Simulation summary

PBEsol run on copper (Fm3̄m), foreign Ag atom on the (111) crystal face, stepped (557) surface, unreconstructed, close-packed {100}-faceted steps, 12.4 Å terraces, atomic Ag adsorbed at fcc terrace sites 7.6 Å apart parallel to the step finished: height above the unrelaxed terrace = 2.00 Å, shortest Ag-Cu distance = 2.53 Å